Crystal	System	Method	Remark	kr,H/kr,D at 125 °C	kr,H/kr,D at 400 °C
regular Al-Sn bond near the interface of amorphous Al2O3 on SnO(001)	0.7 Å into the SnO from interface 1, total charge 0, reaction: Al-Sn + HF → Al-F + H-Sn	r2SCAN+rVV10 + harmonic transition-state theory	one path at one site in one model; may include a change elsewhere in the stack; more than one step, with one saddle converged; the end differs between HSE06 and r2SCAN; only H's modes are counted, with one too many at the saddle; no tunnelling; not checked against measurements	1.2	1.1
nitrogen vacancy near the SiO2/GaN(1-100) interface	1.7 Å into the GaN from interface 1, total charge +1, reaction: the N vacancy + H2 → 2 H on its cations	r2SCAN + harmonic transition-state theory	one path at one site in one model; may include a change elsewhere in the stack; only H's modes are counted, with one too many at the saddle; no tunnelling; not checked against measurements	0.9	0.9
ordinary near-interface O atom in the SiO2/Si(110) system	0.7 Å into the amorphous SiO2 from interface 1, total charge +1, reaction: H in a bond of the channel → H on the interface's O	r2SCAN + harmonic transition-state theory	one path at one site in one model; only H's modes are counted; no tunnelling; not checked against measurements	4.6	2.5
Ga DB (As_2O back-bonded) near Al2O3/In0.5Ga0.5As(001) with cation termination	0.5 Å into the In0.5Ga0.5As from interface 1, the upper cation-terminated (001) face of In0.5Ga0.5As against Al2O3, total charge 0, reaction: among the atoms of Ga• + NH3, a step that breaks N-H and forms Ga-H and Al-O	r2SCAN + harmonic transition-state theory	one path at one site in one model; a more direct path may be much lower; the products have a lower arrangement; only H's modes are counted, with one too many at the saddle; no tunnelling; not checked against measurements	1.4	1.2
an N vacancy near the interface of pseudomorphic Al0.25Ga0.75N on GaN(0001)	4.2 Å into the GaN from interface 1, the Ga face, (0001), of GaN against Al0.25Ga0.75N, total charge +2, reaction: H in the N vacancy → the vacancy + H on a nearby anion	r2SCAN + harmonic transition-state theory	one path at one site in one model; the products have a lower arrangement; only H's modes are counted; no tunnelling; not checked against measurements	4.0	2.4
a Si dangling bond (backed by two Si and one Ge) near the interface of HfO2/SiO2 on Si0.75Ge0.25(001) strained to Si	0.4 Å into the Si0.75Ge0.25 from interface 1, the upper (001) face of Si0.75Ge0.25 against SiO2, total charge -1, reaction: Si-H → H in one of that atom's back bonds	r2SCAN + harmonic transition-state theory	one path at one site in one model; the bonds that change differ from those named; only H's modes are counted; no tunnelling; the same calculation in HSE06 missed its lab check	1.4	1.4
a Ge dangling bond (backed by two Si and one Ge) near the interface of SiO2 on relaxed Si0.5Ge0.5(001)	0.9 Å into the Si0.5Ge0.5 from interface 1, total charge 0, reaction: Ge-H → bare Ge + H in a nearby bond	r2SCAN + harmonic transition-state theory	one path at one site in one model; the products have a lower arrangement; only H's modes are counted, with one too many at the saddle; no tunnelling; the same calculation in HSE06 missed its lab check	1.2	1.1
threefold As with two Ga and one As neighbour, carrying a dangling bond, near the interface of Al2O3 on As-terminated GaAs(001)	1.6 Å into the GaAs from interface 2, the lower As-terminated (001) face of GaAs against Al2O3, total charge 0, reaction: As-H + H2O → As-OH + H2	r2SCAN + harmonic transition-state theory	one path at one site in one model; a route with other bond changes is lower; an end point may not be fully relaxed; more than one step, with one saddle converged; a lower spin state wasn't relaxed; only H's modes are counted, with one too many at the saddle; no tunnelling; not checked against measurements	1.5	1.3
Si dangling bond back-bonded to three O atoms near the interface of SiO2 on the polar (0001) and (000-1) faces of 4H-SiC	4.6 Å into the amorphous SiO2 from interface 1, the Si face, (0001), of 4H-SiC against SiO2, total charge +1, reaction: Si-H → bare Si + H on a nearby anion	r2SCAN + harmonic transition-state theory	one path at one site in one model; the products have a lower arrangement; only H's modes are counted; no tunnelling; the same calculation in HSE06 missed its lab check	4.2	2.4